tetragonal Mg5O6Zn (P-4m2) by HSE06 => calculated direct band gap 4.064 eV
rhombohedral Mo4V (R-3m) by SevenNet-0 (machine-learned potential) => B_0 249 GPa
pyrite-type GeN2 (Pa-3), selenium substituting for nitrogen, 1-in-16 replacement by HSE06 (remark: doubtful: it includes the strain energy of another functional's geometry) => substitution energy 6.77 eV
Ti6In2Se (Fm-3m) by PBEsol => atomic volume 18.3 Å³ per atom
β-gallium monoselenide, rhodium substituting for selenium, 1-in-16 replacement by r2SCAN+rVV10 (remark: doubtful: it includes the strain energy of another functional's geometry) => substitution energy 3.04 eV
orthorhombic Pb5SSe3Te (Imm2) by HSE06 => ΔH_f -0.55 eV/atom
orthorhombic beryllium silicon nitride, (100) slab, 12.4 Å thick film by BEEF-vdW (remark: doubtful: it includes the strain energy of another functional's geometry) => surface energy σ 2.52 J/m2
tetragonal Ga4InP5 (I-4m2), (100) slab, 5.9 Å thick film by HSE06 => surface energy σ 0.86 J/m2